Calculations on Ir at the Sn position (IrSn) in tetragonal zinc orthostannate (Zn2SnO4) (P4_122) with hybrid DFT (HSE06) yield a shortest Ir–O separation, defect charge +2 of 1.87 Å, a magnitude of the Ir displacement from its lattice site for defect charge +2 of 0.02 Å, a shortest Ir–O separation, defect charge +1 of 1.91 Å, a magnitude of the Ir displacement from its lattice site for defect charge +1 of 0.03 Å, a shortest Ir–O separation, defect charge 0 of 1.98 Å and a magnitude of the Ir displacement from its lattice site for defect charge 0 of 0.06 Å.